When ThPd2B2C [I4/mmm] is calculated with r2SCAN meta-GGA, the crystal density is 10.04 g cm⁻³, the E_coh per atom is 6.24 eV/atom and the Fermi-level density of states is 0.569 per eV per atom.
When Al5GeSb4 [I-4, #82] is calculated with r2SCAN+rVV10, the crystal density is 4.13 g cm⁻³, the E_coh per atom is 3.52 eV/atom and the Fermi-level density of states is 0.323 per eV per atom.
When Hg2As3Br [C2/c, #15] is calculated with r2SCAN+rVV10, the crystal density is 7.68 g cm⁻³, the energy above the lowest-energy combination of other phases is -33 meV atom⁻¹ and the E_coh per atom is 2.23 eV/atom.
When Au4Sn5 [Imm2, #44] is calculated with r2SCAN+rVV10, the crystal density is 10.71 g cm⁻³, the energy above the lowest-energy combination of other phases is 78 meV atom⁻¹, the E_coh per atom is 3.67 eV/atom and the Fermi-level density of states is 0.49 per eV per atom.
When CoNiAs2 [Pnnm, #58] is calculated with r2SCAN meta-GGA, the crystal density is 8.05 g cm⁻³, the energy above the lowest-energy combination of other phases is 36 meV atom⁻¹, the E_coh per atom is 4.01 eV/atom and the Fermi-level density of states is 0.47 per eV per atom.
When NaSr2Ca2 [P63/mmc, #194] is calculated with r2SCAN meta-GGA, the crystal density is 1.92 g cm⁻³, the energy above the lowest-energy combination of other phases is 51 meV atom⁻¹, the E_coh per atom is 1.72 eV/atom and the Fermi-level density of states is 1.25 per eV per atom.
We ran rev-vdW-DF2 on MgBe2Br6 [Pmm2, #25] and found that its crystal density is 3.66 g cm⁻³ and its energy above the lowest-energy combination of other phases is 58 meV atom⁻¹.
When TiRuTe [F-43m, #216] is calculated with r2SCAN meta-GGA, the crystal density is 8.08 g cm⁻³, the energy above the lowest-energy combination of other phases is 41 meV atom⁻¹ and the E_coh per atom is 5.10 eV/atom.
When BaNb6S8 [P-3, #147] is calculated with r2SCAN+rVV10, the crystal density is 5.75 g cm⁻³, the energy above the lowest-energy combination of other phases is 38 meV atom⁻¹, the E_coh per atom is 5.92 eV/atom and the Fermi-level density of states is 0.17 per eV per atom.
We ran r2SCAN+rVV10 on K2InSb2 [Cmcm, #63] and found that its crystal density is 3.85 g cm⁻³, its energy above the lowest-energy combination of other phases is 35 meV atom⁻¹ and its E_coh per atom is 2.51 eV/atom.
When LiBaBiTe [I4/mmm, #139] is calculated with r2SCAN+rVV10, the crystal density is 6.30 g cm⁻³, the energy above the lowest-energy combination of other phases is -11 meV atom⁻¹, the E_coh per atom is 3.52 eV/atom and the Fermi-level density of states is 0.13 per eV per atom.
We ran r2SCAN+rVV10 on CaLa2GeCl4 [R-3m, #166] and found that its crystal density is 3.78 g cm⁻³, its energy above the lowest-energy combination of other phases is 31 meV atom⁻¹ and its E_coh per atom is 4.78 eV/atom.